According to optB88-vdW//rev-vdW-DF2, the dissociation of adsorbed AlHF2 into adsorbed AlF2 and H on the Al/Ir-terminated IrAl(110) surface (remark: this method puts whole depositions too far uphill; a bond is so stretched that an adsorbate may be little more than its pieces) has a Δ_rE for separately adsorbed species of 0.02 eV.
According to PBE0-D3(BJ)//ωB97X-D3(BJ), the gas-phase dissociative ionization e⁻ + AlCpH → AlH⁺ + Cp + 2 e⁻ (remark: not checked against measurements) has a thermochemical reaction threshold ΔE(0 K) of 10.42 eV.